Simulation summary

| crystal | symmetry | theory | result |
|---|---|---|---|
| Sr2NpTiO6 | C2/m | r2SCAN+U | modulus of the titanium nuclear quadrupole coupling e²Qq/h 3.77 MHz; highest ν_NQR(Ti) 0.807 MHz |
| CsPaCl6 | F-43m | r2SCAN+rVV10 | electron occupation of the 5p subshell per cesium atom 6.0; mean energy of the filled cesium 5p states measured from the valence band edge -5.73 eV; electron occupation of the 6d subshell per protactinium atom 2.5; electron occupation of the 5f subshell per protactinium atom 1.6; mean energy of the filled protactinium 5f states measured from the valence band edge -0.90 eV; electron occupation of the 3p subshell per chlorine atom 5.3 |